Computed values

ZrNiCuAl in F-43m, No. 216, (001) plane strained biaxially by -0.75% by PBEsol (remark: without LO-TO splitting) -> top zone-centre optical mode 285 cm^-1
CoAlSi in P4/nmm by PBEsol+DMFT -> largest persistent d-electron local moment in the paramagnet 0.195 μB, largest instantaneous d-electron local moment 1.327 μB, quasi-particle mass in units of the bare band mass 1.326
Mg2SiO4 (magnesium orthosilicate) in Fddd, No. 70 by r²SCAN -> calculated E_gap 4.97 eV [measured: Mg2SiO4 (forsterite, Pnma): optical gap 7.5 eV (single crystal, onset of absorption, possibly excitonic, band gap may be higher, optical transmission)]
PdNi2Ge4 in R-3m, No. 166 by MACE-MPA-0 (machine-learned potential) (remark: without LO-TO splitting) -> top zone-centre optical mode 229 cm^-1
HfZrO4 (HZO) in P2_1/m, No. 11 by PET-OMAD-S (machine-learned potential) -> Voigt–Reuss–Hill shear modulus 78.31 GPa, Hill Young's modulus E_H 202.3 GPa, Hill-averaged Poisson ratio 0.291, longitudinal sound velocity v_l (polycrystalline) 5.755 km s⁻¹, shear sound speed (polycrystalline) 3.122 km s⁻¹, Θ_D (elastic) 459.5 K
B3PSb2 in P3m1 by HISS+SOC -> calculated E_gap 0.75 eV
β-lithium antimonide, +2.4% shear deformation between [110] and [001] by HSE06 -> lowest ω_opt(Γ) (< 0 if imaginary) 157.1 cm^-1
NbRh2Zn in P4/mmm by optB86b-vdW -> density of states within about 0.2 eV of the Fermi energy 0.776 states/eV per atom, mean Fermi velocity ⟨v_F⟩ 4.974 10⁵ m/s
PbMg3Se2Te2 in Amm2 by BLYP -> electron effective mass m* 0.29 m₀
In2GaTeSe2 in P3m1, No. 156, +0.8% axial strain in the [11-20] direction by r2SCAN+D3(BJ) -> elastic strain energy 0.366 meV per atom, tension-positive uniaxial stress 0.488 GPa
Ga4AlP3As2 in R3m, +3% biaxial strain in the (10-10) plane, other dimensions held by r²SCAN (remark: doubtful) -> relative permittivity ε_r (electronic contribution, averaged over directions) 10.13, isotropically averaged refractive index n(λ → ∞) 3.182
CdHgZnSe3 in Cm by LDA (remark: doubtful: it includes the strain energy of another functional's geometry) -> mixing enthalpy with respect to P3m1 Hg2ZnSe3 and P3m1 Cd2ZnSe3 1.379 meV per atom